Simulation summary

Within r²SCAN, KSrPO4 in Pnma (remark: has imaginary modes) is found to have a largest imaginary phonon frequency of -45 cm-1, a maximum phonon wavenumber of 1102 cm-1 and a highest Γ-point LO phonon wavenumber of 1101 cm-1.
Within r²SCAN, long-period superstructure ε-Cu₃Sn is found to have a one-dimensional rms displacement of Cu atoms at 298 K of 0.104 Å and a one-dimensional rms displacement of Sn atoms at 298 K of 0.086 Å.
Within r2SCAN + SOC, electrons in NbOCl3 in P-421m (remark: The electrons are so heavy that they may hop rather than move in bands, which the calculation assumes) is found to have a maximum S²σ/τ at 300 K of 4.9 ×10¹⁰ W/(m K² s), a maximum S²σ/τ at 600 K of 8.3 ×10¹⁰ W/(m K² s) and a maximum S²σ/τ at 900 K of 12 ×10¹⁰ W/(m K² s).
Within r²SCAN, neodymium oxytungstate in P2₁2₁2₁, #19 (for T = 300 K) is found to have a lattice thermal conductivity of 3.0 W/(m K), a lattice thermal conductivity without isotope scattering of 3.0 W/(m K), a κ_lat (grain size 100 nm) of 2.0 W/(m K), a lattice thermal diffusivity of 1.3 mm²/s, an isochoric heat capacity Cv of 2.27 MJ/(m³ K) and a heat-capacity-weighted anharmonic phonon linewidth as a percentage of frequency of 2.3.